Computed values

cubic Cs3RbPb4Br12 (cesium rubidium lead bromide) (space group Im-3m, #229)
functional: HSE
remark: doubtful: the cell and its end members may not have kept one structure
energy of mixing from CsPbBr3 and RbPbBr3 in the Pm-3m structure: -0.026 meV/atom